{"compound": "orthorhombic SnWO4", "method": "HSE", "remark": "or more", "me* (HSE06, heaviest direction) [m₀]": 50}
{"compound": "CaZr4O9", "space_group": "C2/m", "method": "HSE", "remark": "or more", "me* (HSE06, heaviest direction) [m₀]": 50}
{"compound": "tetragonal PbTiO3", "method": "HSE", "remark": "or more", "me* (HSE06, heaviest direction) [m₀]": 50}
{"compound": "PrBi7Ti6O24", "space_group": "P1", "method": "HSE", "remark": "or more, without spin-orbit coupling", "me* (HSE06, heaviest direction) [m₀]": 50}
{"compound": "Mg2Ti3O8", "space_group": "P63mc", "method": "HSE", "remark": "or more", "me* (HSE06, heaviest direction) [m₀]": 50}